DFT results

Calculations on F on O's site next to N on O's site in monoclinic ZrO2 [P21/c] (charge +1, spin 1/2, on the O site with 3 Zr at a mean 2.09 Å and the O site with 3 Zr at a mean 2.09 Å, about C1 symmetry, nucleus: Zr with 5 O at 2.04 to 2.23 Å, 1 F at 2.20 Å and 1 N at 2.20 Å, 2.2 Å from the atom with the most spin) with PBEsol on HSE06 geometries (remark: this charge is never the stable one; the isotropic part lacks core polarization) yield an axial ⁹¹Zr hyperfine coupling b (A∥ = a + 2b) of 0.40 MHz. With r2SCAN on HSE06 geometries, we obtain for an Au substitutional on Hf in HfZrO<sub>4</sub> (HZO) [Pc] (polar orthorhombic phase, Hf and Zr in alternate (001) planes, charge 0, spin 1/2, about C1 symmetry, nucleus: Zr with 7 O at 2.02 to 2.26 Å, 2.13 Å from the atom with the most spin) (remark: hardly checked against measurements for such a metal; the isotropic part lacks core polarization; in a test radical the isotropic part was over 25% off the all-electron value) an axial ⁹¹Zr hyperfine coupling b (A∥ = a + 2b) of 0.21 MHz.